Computed values

## IrAgNiAl3 [P4mm, no. 99]
DFT-PBEsol results
remark: without LO-TO splitting
maximum zone-center phonon frequency (no LO-TO splitting): 399 1/cm